Computed values

A S_N center in Hf3Zn3N (Fd-3m) (on 1 of 4 sublattice sites) was studied in HSE, where its energy of substitution equals 1.15 eV.
BaYAg2(110) (P4/mmm) (10.6 Å slab) was studied in GGA-PBEsol, where its γ_surf equals 0.71 J m⁻².